Computed values

We ran ωB97M-V/SMD//B3LYP-D4 with no outer waters on the [WO$_3$(OH)]⁻ anion in water (tetrahedral, S = 0) and found that its minimum Wiberg index of the W=O bonds is 1.46, its maximum tungsten–oxo bond order (Wiberg) is 1.48 and its WBO(W–OH) is 0.77.